GaCrRh2 (I4/mmm) was studied in r2SCAN, where its elastic constant (C11) equals 316 GPa, its elastic constant (C12) equals 108 GPa, its elastic constant (C13) equals 191 GPa, its elastic constant (C33) equals 261 GPa, its elastic constant (C44) equals 136 GPa and its elastic constant (C66) equals 114 GPa.
Sn2Na2RbCl7 (Imm2) was studied in r2SCAN+rVV10, where its nearest neighbours (Sn–Cl) equals 2.56 Å, its nearest neighbours (Na–Cl) equals 2.77 Å and its nearest neighbours (Rb–Cl) equals 3.66 Å.
Within r2SCAN, MgScNpO6 (P-31c) is found to have a distance to the next conduction band of 0.00 eV, a hole mass of 3.5 m_e, a hole density of states mass of 4.6 m_e, an effective density of valence states at 300 K of 2.5e+20 per cm³ and a distance to the next valence band of 0.21 eV.
Sc2Rb3Cl9 (R-3c) was studied in HSE06, where its calculated least direct gap equals 5.31 eV and its calculated band gap with spin-orbit coupling equals 5.30 eV.
Cu3LaS3 (R-3) was studied in r2SCAN + spin-orbit coupling, where its r2SCAN gap with the coupling equals 1.39 eV.
CaFe4O6 (Cmcm) was studied in r2SCAN + spin-orbit coupling, where its magnetic anisotropy constant equals 0.59 MJ/m³ and its magnetic anisotropy energy equals 0.11 meV per magnetic atom.
Within r2SCAN, ZnPtNiLa (R3m) is found to have a nearest neighbours (Ni–Zn) of 2.51 Å, a nearest neighbours (Pt–Zn) of 2.56 Å and a nearest neighbours (La–Ni) of 2.85 Å.
Sc3AlSi2 (Immm) was studied in r2SCAN, where its plasma frequency equals 3.30 eV, its rms Fermi velocity equals 3.77 ×10⁵ m/s, its resistivity times mean free path equals 17.6 ×10⁻¹⁶ Ω m², its lowest plasma frequency equals 2.15 eV, its highest plasma frequency equals 4.33 eV and its resistivity times mean free path along best axis equals 10.1 ×10⁻¹⁶ Ω m².